Computed values

| Compound | Symmetry | Theory | C24 [GPa] | C25 [GPa] | C26 [GPa] | C34 [GPa] | C35 [GPa] | C36 [GPa] |
|---|---|---|---|---|---|---|---|---|
| C11H12ClNO4 | P-1, no. 2 | r²SCAN+rVV10 | 0.2 | -0.9 | 3.2 | 3.6 | -9.4 | 2.1 |